Formula & Space group & Functional & Volume [Å³/atom] \\
\hline
Sr$_2$PdAuSb$_2$ & P-6m2, no. 187 & r2SCAN+rVV10 & 27 \\